First-principles data

compound	symmetry	system	method	remark	result
YAuSi	P31m, No. 157	Ag incorporated on the Au sublattice (AgAu), substitution level 1/9	mBEEF	-	electronic DOS in a window of about ±0.4 eV centered on the Fermi energy 0.184 states/eV per atom
Sn2Ge5	Cm, No. 8	As incorporated on the Ge sublattice (AsGe) (site 3 of 10), substitution level 1/30	hybrid DFT (HSE06)	-	electronic DOS in a window of about ±0.4 eV centered on the Fermi energy 0.102 states/eV per atom
Ta5Ge	Cmmm, No. 65	-	OFR2	-	electronic DOS in a window of about ±0.4 eV centered on the Fermi energy 0.790 states/eV per atom
MnCo2Al	Fm-3m, No. 225	Sn incorporated on the Mn sublattice (SnMn), substitution level 1/8	DFT-PBEsol	-	electronic DOS in a window of about ±0.4 eV centered on the Fermi energy 0.618 states/eV per atom; DOS spin polarization near E_F 66.29 %; total magnetization of the cell 29.05 Bohr magnetons; largest local spin magnetic moment μ_spin 2.733 Bohr magnetons
Zr8Ge2C3N3	P-3m1	-	optB86b-vdW	-	electronic DOS in a window of about ±0.4 eV centered on the Fermi energy 0.308 states/eV per atom
Ba2SrMgO	P4/mmm, No. 123	K incorporated on the Ba sublattice (KBa), substitution level 1/12	BLYP	-	electronic DOS in a window of about ±0.4 eV centered on the Fermi energy 0.725 states/eV per atom
Cr5B6	Cmmm, No. 65	Ni incorporated on the Cr sublattice (NiCr) (site 2 of 3), substitution level 1/20	rev-vdW-DF2	-	electronic DOS in a window of about ±0.4 eV centered on the Fermi energy 0.655 states/eV per atom
YSi3	I4/mmm, No. 139	Hf incorporated on the Y sublattice (HfY) (site 1 of 2), with 25% hafnium	DFT-PBEsol	-	electronic DOS in a window of about ±0.4 eV centered on the Fermi energy 0.414 states/eV per atom
Nb16CuRh15	I4/mmm, No. 139	-	HISS	-	electronic DOS in a window of about ±0.4 eV centered on the Fermi energy 0.670 states/eV per atom
hexagonal pentatitanium trisilicide	-	Cu incorporated on the Si sublattice (CuSi), with 16.7% copper	r2SCAN-L	-	electronic DOS in a window of about ±0.4 eV centered on the Fermi energy 0.821 states/eV per atom
CrPd12Sn3	P4/mmm, No. 123	In incorporated on the Sn sublattice (InSn) (site 1 of 2), substitution level 1/6	DFT (r2SCAN)	-	electronic DOS in a window of about ±0.4 eV centered on the Fermi energy 0.669 states/eV per atom; DOS spin polarization near E_F 27.15 %; total magnetization of the cell 6.335 Bohr magnetons; largest local spin magnetic moment μ_spin 3.477 Bohr magnetons
B19 TiPd	Pmma, No. 51	-	mBEEF	-	electronic DOS in a window of about ±0.4 eV centered on the Fermi energy 1.039 states/eV per atom
Hf3Fe2Ni	P4/mmm, No. 123	neutral Ni vacancy (VNi), 24 atoms per supercell	DFT (LDA)	-	electronic DOS in a window of about ±0.4 eV centered on the Fermi energy 0.809 states/eV per atom
SrCu2O3	Cmmm, No. 65	C incorporated on the O sublattice (CO) (6-fold site), with 8.33% carbon	DFT (r2SCAN)	-	electronic DOS in a window of about ±0.4 eV centered on the Fermi energy 0.415 states/eV per atom
ordered EuAgP0.5As0.5	P-6m2, No. 187	neutral Ag vacancy (VAg) (next to 3 P), 24 atoms per supercell	DFT-PBEsol	doubtful: the average over energy may be far from the value at the Fermi level itself, and can even change the other way	electronic DOS in a window of about ±0.4 eV centered on the Fermi energy 2.735 states/eV per atom
ZrCuSn	P31m, No. 157	-	DFT-PBEsol	-	electronic DOS in a window of about ±0.4 eV centered on the Fermi energy 0.474 states/eV per atom
Cr2Fe	Fmmm, No. 69	-	DFT-PBEsol	-	electronic DOS in a window of about ±0.4 eV centered on the Fermi energy 0.923 states/eV per atom; DOS spin polarization near E_F 10.55 %; largest local spin magnetic moment μ_spin 1.929 Bohr magnetons
Ru3IrCo3	P3m1, No. 156	Mn incorporated on the Ru sublattice (MnRu) (site 6 of 6), with 5.56% manganese	DFT-PBEsol	-	electronic DOS in a window of about ±0.4 eV centered on the Fermi energy 1.072 states/eV per atom; DOS spin polarization near E_F -9.30 %; largest local spin magnetic moment μ_spin 1.728 Bohr magnetons
Hf6CN2	P-31m, No. 162	-	DFT (r2SCAN)	-	electronic DOS in a window of about ±0.4 eV centered on the Fermi energy 0.637 states/eV per atom
InAl5	P4/mmm, No. 123	neutral Al vacancy (VAl) (site 3 of 3), 54 atoms per supercell	DFT (r2SCAN)	doubtful	electronic DOS in a window of about ±0.4 eV centered on the Fermi energy 0.354 states/eV per atom
Mg4NiAu2	R-3m, No. 166	neutral antisite Au on the Ni sublattice (AuNi), 28 atoms per supercell	DFT (LDA)	-	electronic DOS in a window of about ±0.4 eV centered on the Fermi energy 0.341 states/eV per atom
Mg5Ni	P-62m, No. 189	Pt incorporated on the Ni sublattice (PtNi), substitution level 1/6	DFT (LDA)	-	electronic DOS in a window of about ±0.4 eV centered on the Fermi energy 0.421 states/eV per atom
Zr3Nb2CN4	Cm	neutral Zr vacancy (site 2 of 3), 30-atom cell	r2SCAN+SOC	-	electronic DOS in a window of about ±0.4 eV centered on the Fermi energy 0.277 states/eV per atom
RuAl6	Cmcm, No. 63	Pb incorporated on the Al sublattice (PbAl) (site 3 of 3), substitution level 1/24	OFR2	-	electronic DOS in a window of about ±0.4 eV centered on the Fermi energy 0.298 states/eV per atom